{"formula": "ScPt2Al3", "sg": "P6/mmm", "xc": "PET-OMAD-S (machine-learned potential)", "V/N [Å³ per atom]": 16.4}
{"formula": "Ba4In2AlGaO10", "sg": "Imm2", "xc": "r²SCAN", "effective mass of electrons [mₑ]": 0.29}